Computed values

compound & space group & case & functional & remark & result \\
\hline
SrCaSn2N4 & P4mm & - & r²SCAN+D3(BJ)-ATM & - & electron effective mass 0.25 m_e \\
Cd3ZnSTe3 & R3m & (11-20) in-plane biaxial strain of +1.5% & Stillinger-Weber (force field) & without LO-TO splitting & highest zone-center phonon 338 cm-1 \\
Cd3BeS2Te2 & R3m & - & DFT-r2SCAN & - & lowest optical phonon at the zone centre (negative if imaginary) 25.02 cm⁻¹; lattice thermal conductivity across the c axis at 300 K 4.941 W/(m K) \\
Pd2Ni & I4/mmm & +2% uniaxial strain along [001] & EAM (force field) & - & energy relative to the unstrained cell 1.255 meV/atom; uniaxial stress, positive in tension 1.515 GPa \\